[HSE06-D3(BJ)] α-cristobalite SiO2(101) with a single-silanol density of 4.9 nm⁻², band of the Si-O stretch of OH bonded to Hf and Si (one mode per cell) at the reacting site after the step O-HfBr3* + H2S → O-HfBr2(SH)* + HBr (earlier: HfBr4 binds at O-H and loses Br as HBr), 1.6 nm² per periodic cell (remark: the product may have lower forms): average length of the bonds undergoing the stretching vibration = 1.675 Å
[rev-vdW-DF2] β-Si3N4(0001) with surface densities of 6.0 nm⁻² for NH2 and 6.0 nm⁻² for NH, band of the Si-N stretch of NH2 bonded to Si (mixed with the motion of the slab's own bonds; 4 modes per cell) at the reacting site after the step Mo(CO)6 → Mo(CO)5* + CO, 1.5 nm² per periodic cell (remark: the product may have lower forms): average length of the bonds undergoing the stretching vibration = 1.738 Å